DFT results

Formula	System	Functional	Remark	Isotropic ⁶⁹Ga hyperfine coupling [MHz]	Principal ⁶⁹Ga hyperfine value (smallest in size) [MHz]	Principal ⁶⁹Ga hyperfine value (middle in size) [MHz]	Principal ⁶⁹Ga hyperfine value (largest in size) [MHz]
amorphous Ga<sub>2</sub>O<sub>3</sub>	Ga atom (neighbours O at 1.85, 1.85, 1.87 and 1.88 Å; nearest metal Ga at 3.09 Å; 4.12 Å from the defect) at an O vacancy (charge +1; the missing O was bonded to 3 Ga; nearest metals Ga at 1.8 Å, Ga at 2.1 Å, Ga at 3.0 Å, Ga at 3.2 Å and Ga at 3.3 Å)	LAK on r2SCAN geometries	not checked against measurements; a learned potential made the glass; the isotropic part lacks core polarization; this form is never the stable one in HSE06	36.8	34.8	35.3	40.2